Simulation summary

With r2SCAN, we obtain for one additional O atom incorporated in an amorphous Ru₅₀Zr₅₀ matrix (averaged over supercells, no ZPE correction) (remark: not checked against measurements; a most stable site has a host atom moved to another place, and a lower one may have been missed; for H in metallic glasses such barriers are mostly above the measured ones; a learned potential made the glass) a diffusivity activation energy (Ea) of 2.11 eV. Calculations on one additional He atom incorporated in an amorphous Ti₃₅Si₂₂N₄₃ matrix (averaged over supercells, no ZPE correction) with r2SCAN (remark: not checked against measurements; the glass itself settled at a site, which makes this unsure; a most stable site has a host atom moved to another place, and a lower one may have been missed; a lowest site has an imaginary mode, so a lower one may exist; for H in metallic glasses such barriers are mostly above the measured ones; a learned potential made the glass) yield a diffusivity activation energy (Ea) of 2.35 eV. Calculations on an extra B atom in amorphous Al60Ti40 (in one cell, at the highest saddle of the easiest endless path, with nearby atoms Al 2.13, Al 2.18, Ti 2.23, Ti 2.46, Ti 2.55, Ti 2.58 Å away, without zero-point energy) with PBEsol on rescaled r²SCAN geometries (remark: not checked against measurements; a site's energy may be too low, if the glass itself settled; a most stable site has a host atom moved to another place, and a lower one may have been missed; a learned potential made the glass) yield a diffusivity activation energy (Ea) of 2.28 eV. Calculations on one additional C atom incorporated in an amorphous Ta₃₆Si₁₄N₅₀ matrix (one supercell, rate-limiting saddle of the lowest-barrier percolating path, N at 1.37 Å and Ta at 2.05, 2.15 and 2.43 Å nearby, without ZPE) with r2SCAN (remark: not checked against measurements; a most stable site has a host atom moved to another place, and a lower one may have been missed; for H in metallic glasses such barriers are mostly above the measured ones; a learned potential made the glass) yield a diffusivity activation energy (Ea) of 3.77 eV. Calculations on an extra O atom in amorphous WN (in one cell, at the highest saddle of the easiest endless path, with nearby atoms W 2.02, W 2.10, W 2.16, W 2.28 Å away, without zero-point energy) with PBEsol on rescaled r²SCAN geometries (remark: not checked against measurements; one hop may have a higher saddle; an unconverged hop may be higher; for H in metallic glasses such barriers are mostly above the measured ones; a learned potential made the glass) yield a diffusivity activation energy (Ea) of 2.43 eV. With r2SCAN, we obtain for one additional H atom incorporated in an amorphous TaC matrix (single periodic cell, highest barrier point of the easiest cell-spanning diffusion path, surrounded by C at 1.44 Å, Ta at 1.86 Å, Ta at 1.88 Å, static energies without ZPE) (remark: not checked against measurements; the glass itself settled at a site, which makes this unsure; for H in metallic glasses such barriers are mostly above the measured ones; a learned potential made the glass) a diffusivity activation energy (Ea) of 1.84 eV. With RPBE on rescaled r²SCAN geometries, we obtain for one additional Cl atom incorporated in an amorphous Ta₅₀Si₂₀N₃₀ matrix (in one cell, at the highest saddle of the easiest endless path, with nearby atoms Si 2.26, Ta 2.39, Ta 2.45, Si 2.46, Ta 2.47, Ta 2.65 Å away, without zero-point energy) (remark: not checked against measurements; a site's energy may be too low, if the glass itself settled; a most stable site has a host atom moved to another place, and a lower one may have been missed; a lower path may have been missed; for H in metallic glasses such barriers are mostly above the measured ones; a learned potential made the glass) a diffusivity activation energy (Ea) of 4.37 eV.